Calculated properties

| Crystal | Space group | Functional | Remark | Result |
|---|---|---|---|---|
| LuIr2Al3 | P6/mmm | MACE-MPA-0 (machine-learned potential) | - | elastic constant C44 64.17 GPa; νH 0.298; vL (polycrystal) 4.604 km/s; transverse acoustic velocity vT in polycrystalline form 2.468 km/s; θD^el 319.8 K |
| PtPdNi2Si2 | P4mm | MACE-MPA-0 (machine-learned potential) | - | elastic constant C44 49.76 GPa; νH 0.382; vL (polycrystal) 4.892 km/s; transverse acoustic velocity vT in polycrystalline form 2.138 km/s; θD^el 306.9 K |
| VWTiRu | F-43m | GGA-PBEsol | - | elastic constant C44 75.55 GPa; νH 0.339; vL (polycrystal) 5.694 km/s; transverse acoustic velocity vT in polycrystalline form 2.813 km/s; θD^el 388.2 K |
| MgIn2HfO6 | R3 | SevenNet-l3i5 (machine-learned potential) | - | elastic constant C44 62.18 GPa; νH 0.313; vL (polycrystal) 5.778 km/s; transverse acoustic velocity vT in polycrystalline form 3.013 km/s; θD^el 432.9 K |
| In8PAs3Sb4 | R3m | GGA-PBEsol | - | elastic constant C44 20.29 GPa; νH 0.293; Vickers hardness HV from an empirical formula 3.532 GPa; vL (polycrystal) 3.791 km/s; transverse acoustic velocity vT in polycrystalline form 2.050 km/s; θD^el 216.9 K |
| CaPbF6 | R-3 | SevenNet-0 (machine-learned potential) | doubtful: it relaxed to a cell whose proportions differ from the given one's by over 8% | elastic constant C44 26.88 GPa; νH 0.126; vL (polycrystal) 2.981 km/s; transverse acoustic velocity vT in polycrystalline form 1.950 km/s; θD^el 237.7 K |
| Sc2YAl2N5 | R3m | GGA-PBEsol | - | elastic constant C44 141.5 GPa; νH 0.229; vL (polycrystal) 9.186 km/s; transverse acoustic velocity vT in polycrystalline form 5.444 km/s; θD^el 816.3 K |
| MgScRh | I4mm | PET-OMat-S (machine-learned potential) | - | elastic constant C44 51.23 GPa; νH 0.274; vL (polycrystal) 4.944 km/s; transverse acoustic velocity vT in polycrystalline form 2.759 km/s; θD^el 344.9 K |
| ZrAuIn | P-6m2 | HSE | - | elastic constant C44 51.54 GPa; νH 0.288; vL (polycrystal) 4.281 km/s; transverse acoustic velocity vT in polycrystalline form 2.335 km/s; θD^el 284.2 K |
| SrNiSn2Ge | I4mm | MACE-MPA-0 (machine-learned potential) | - | elastic constant C44 24.74 GPa; νH 0.313; vL (polycrystal) 3.756 km/s; transverse acoustic velocity vT in polycrystalline form 1.959 km/s; θD^el 228.0 K |
| MgHg4Te5 | R3m | PET-MAD-S 1.6 (machine-learned potential) | - | elastic constant C44 8.17 GPa; νH 0.384; vL (polycrystal) 2.698 km/s; transverse acoustic velocity vT in polycrystalline form 1.173 km/s; θD^el 120.4 K |
| CaAu3Si | I4mm | PET-OMat-S (machine-learned potential) | - | elastic constant C44 14.45 GPa; νH 0.432; vL (polycrystal) 3.056 km/s; transverse acoustic velocity vT in polycrystalline form 1.059 km/s; θD^el 130.4 K |